DFT results

Compound & Space group & System & Method & Lowest optical phonon at the zone centre (negative if imaginary) [cm⁻¹] \\
\hline
4H-ZnS & P6$_{3}$mc & (0001) biaxial strain, ε$_{∥}$ = +1.6%, ε$_{⊥}$ = 0 & PET-OMat-S+D3(BJ) (machine-learned potential) & 58.02 \\